DFT results

ordered W0.75Mo0.25O3 (space group Pmmm, no. 47), +1.6% biaxial strain in the (010) plane
functional: DFT (r2SCAN)
lattice constant a: 3.865 Å
lattice constant b: 5.315 Å
lattice constant c: 10.93 Å
density: 6.208 g/cm³
mean distance to the nearest neighbour: 1.911 Å
shortest distance from W to its first shell of neighbours: 1.907 Å